DFT results

## Si (space group P63/mmc), hexagonal-diamond structure, in tension along [0001], other stresses relaxed
DFT-r2SCAN results
deformation energy ΔE at 1% strain in tension: 1.4 meV atom⁻¹
deformation energy ΔE at 2.5% strain in tension: 8.3 meV atom⁻¹
deformation energy ΔE at 5% strain in tension: 31.8 meV atom⁻¹
deformation energy ΔE at 7.5% strain in tension: 68.5 meV atom⁻¹
deformation energy ΔE at 10% strain in tension: 116.3 meV atom⁻¹
deformation energy ΔE at 12.5% strain in tension: 172.8 meV atom⁻¹

## titanium aluminum nitride Ti2AlN (space group P63/mmc, no. 194), MAX phase, tensile loading along [2-1-10] under uniaxial-stress conditions
DFT-r2SCAN results
deformation energy ΔE at 1% strain in tension: 1.2 meV atom⁻¹
deformation energy ΔE at 2.5% strain in tension: 7.4 meV atom⁻¹
deformation energy ΔE at 5% strain in tension: 27.6 meV atom⁻¹
deformation energy ΔE at 7.5% strain in tension: 58.0 meV atom⁻¹
deformation energy ΔE at 10% strain in tension: 96.4 meV atom⁻¹
deformation energy ΔE at 12.5% strain in tension: 141.5 meV atom⁻¹

## SiO2 (space group P42/mnm), rutile-type structure, in tension along [001], other stresses relaxed
DFT-r2SCAN results
deformation energy ΔE at 15% strain in tension: 242.8 meV atom⁻¹

## barium difluoride (BaF2) (space group Fm-3m, no. 225), cubic fluorite, shear plane (001), shear direction [100], all other σ_ij = 0
DFT-r2SCAN results
remark: past the first instability in r2SCAN
stored elastic energy under 31.5% shear deformation: 163.1 meV atom⁻¹
stored elastic energy under 35% shear deformation: 199.8 meV atom⁻¹
stored elastic energy under 38.5% shear deformation: 238.2 meV atom⁻¹
stored elastic energy under 42% shear deformation: 277.3 meV atom⁻¹
stored elastic energy under 45.5% shear deformation: 315.9 meV atom⁻¹

## cadmium(II) selenide (CdSe) (space group F-43m, no. 216), under [111] uniaxial tensile stress
DFT-r2SCAN results
deformation energy ΔE at 1% strain in tension: 0.5 meV atom⁻¹
deformation energy ΔE at 2.5% strain in tension: 3.4 meV atom⁻¹
deformation energy ΔE at 5% strain in tension: 13.6 meV atom⁻¹
deformation energy ΔE at 7.5% strain in tension: 30.5 meV atom⁻¹
deformation energy ΔE at 10% strain in tension: 54.1 meV atom⁻¹
deformation energy ΔE at 12.5% strain in tension: 83.5 meV atom⁻¹

## scandium trialuminide (Al3Sc) (space group Pm-3m, no. 221), L1₂, sheared along [100] on (001), normal and other shear stresses relaxed
DFT-r2SCAN results
stored elastic energy under 1.4% shear deformation: 0.9 meV atom⁻¹
stored elastic energy under 3.5% shear deformation: 5.6 meV atom⁻¹
stored elastic energy under 7% shear deformation: 21.3 meV atom⁻¹
stored elastic energy under 10.5% shear deformation: 45.9 meV atom⁻¹
stored elastic energy under 14% shear deformation: 75.9 meV atom⁻¹
stored elastic energy under 17.5% shear deformation: 108.4 meV atom⁻¹

## cobalt monoaluminide (CoAl) (space group Pm-3m, no. 221), stretched equally in all directions within (111), thickness unconstrained
DFT-r2SCAN results
remark: run without spin, though a magnetic state lies lower at the highest stress
strain energy E_s at biaxial strain ε = 0.8%: 1.9 meV atom⁻¹
strain energy E_s at biaxial strain ε = 2%: 12.3 meV atom⁻¹
strain energy E_s at biaxial strain ε = 4%: 47.5 meV atom⁻¹
strain energy E_s at biaxial strain ε = 6%: 102.2 meV atom⁻¹
strain energy E_s at biaxial strain ε = 8%: 173.4 meV atom⁻¹
strain energy E_s at biaxial strain ε = 10%: 258.1 meV atom⁻¹

## germanium (Ge) (space group Fd-3m, no. 227), ordered substitutional alloy with P occupying 1/16 of the Ge sites, cell formula Ge15P, SG F-43m, charge 0, shear plane (111), shear direction [11-2], other σ_ij = 0
DFT-r2SCAN results
stored elastic energy under 1.4% shear deformation: 0.4 meV atom⁻¹
stored elastic energy under 3.5% shear deformation: 2.3 meV atom⁻¹
stored elastic energy under 7% shear deformation: 8.7 meV atom⁻¹
stored elastic energy under 10.5% shear deformation: 19.1 meV atom⁻¹
stored elastic energy under 14% shear deformation: 33.7 meV atom⁻¹
stored elastic energy under 17.5% shear deformation: 52.5 meV atom⁻¹

## titanium monoaluminide (TiAl) (space group P4/mmm, no. 123), L1_0 structure, (100) plane stretched equally in both in-plane directions, free to relax along its normal
DFT-r2SCAN results
remark: run without spin, though a magnetic state lies lower at the highest stress
strain energy E_s at biaxial strain ε = 10%: 125.3 meV atom⁻¹
strain energy E_s at biaxial strain ε = 10.5%: 135.0 meV atom⁻¹
strain energy E_s at biaxial strain ε = 11%: 144.2 meV atom⁻¹
strain energy E_s at biaxial strain ε = 12%: 159.6 meV atom⁻¹

## BN (space group P63/mmc), layered hexagonal structure, in shear on (0001) along [2-1-10], other stresses relaxed
r²SCAN+rVV10 results
stored elastic energy under 1.4% shear deformation: 0.0 meV atom⁻¹
stored elastic energy under 3.5% shear deformation: 0.2 meV atom⁻¹
stored elastic energy under 7% shear deformation: 0.8 meV atom⁻¹
stored elastic energy under 8.8% shear deformation: 1.1 meV atom⁻¹
stored elastic energy under 10.5% shear deformation: 1.5 meV atom⁻¹
stored elastic energy under 12.2% shear deformation: 1.9 meV atom⁻¹

## osmium (Os) (space group P63/mmc, no. 194), under [10-10] uniaxial tensile stress
DFT-r2SCAN results
remark: past the first instability in r2SCAN
deformation energy ΔE at 15% strain in tension: 435.0 meV atom⁻¹
deformation energy ΔE at 17.5% strain in tension: 544.4 meV atom⁻¹
deformation energy ΔE at 20% strain in tension: 650.9 meV atom⁻¹

## carborundum (SiC) (space group F-43m, no. 216), uniaxial deformation normal to the (111) planes, Poisson effect suppressed
DFT-r2SCAN results
deformation energy ΔE at 16.5% strain in tension: 346.6 meV atom⁻¹
deformation energy ΔE at 18% strain in tension: 391.0 meV atom⁻¹